Calculated properties

Formula  Symmetry  Case  Theory  Wavenumber of the lowest-lying optical phonon at the Brillouin zone centre (negative if imaginary) [cm⁻¹]
open-framework elemental silicon (Si24)  -  [010] axis strained uniaxially by -1.6%  GFN1-xTB (tight binding)  46.01
Ti3MoIr2  Cmmm  -0.5% biaxial strain in the (001) plane  MACE-MPA-0 (machine-learned potential)  86.56
V₃Pd₂  I4/mmm  keeping the V₃Au₂ lattice  PET-OMat-S (machine-learned potential)  79.99
BaPBiO6  P312  -  HSE06 hybrid DFT  91.54